Computed values

tetragonal Co$_3$RuCu$_2$Al$_6$ (#107) by r2SCAN meta-GGA (remark: doubtful) => energy of mixing from Ru2CuAl3 and Co2CuAl3 in the P4/mmm structure 7.256 meV/atom
tetragonal CoRu$_3$Cu$_2$Al$_6$ (#107) by mBEEF (remark: doubtful: it includes the strain energy of another functional's geometry) => energy of mixing from Ru2CuAl3 and Co2CuAl3 in the P4/mmm structure 6.508 meV/atom